First-principles data

Compound & System & Functional & Remark & Contribution of the assigned motion to the band [%] \\
\hline
amorphous SiO2 slab bearing 4.1 OH per square nanometer of surface & band of the torsion of OH bonded to Si (mixed with the motion of the slab's own bonds; skeletal bend at Si bonded to four O; one mode per cell) at the reacting site after the step O-H* + SiMe3(NEt2) → O-SiMe2(NEt2)* + CH4, 1.5 nm² per periodic cell & r2SCAN+rVV10 & one small patch, and a learned potential made the glass; the product may have lower forms; less sure, as it couples to atoms that were held & 41 \\